First-principles data

r2SCAN+U run on La2FeSbO7 in Imma, no. 74 finished: highest phonon frequency = 721 cm-1, mean phonon frequency = 325 cm-1, Debye temperature of the mean phonon frequency = 623 K, widest phonon gap = 0 cm-1, zero point energy = 60.4 meV/atom, isochoric specific heat at 298 K = 0.385 J/(g K)